DFT (PBEsol) predicts that a neutral Sr self-interstitial (Sr_i) in SrLaSi4 [I-4m2] (30-atom cell) has a density of states within about 0.4 eV of the Fermi level of 0.415 states/eV per atom.
r2SCAN meta-GGA predicts that Ba substituting for La in Ca2LaAl9 [R-3m] (1 in 4) has a lattice constant a of 5.687 Å, a lattice constant c of 26.63 Å, a mean distance from the doped site to its 20 nearest neighbours of 3.554 Å and a change in volume per atom of 1.086 %.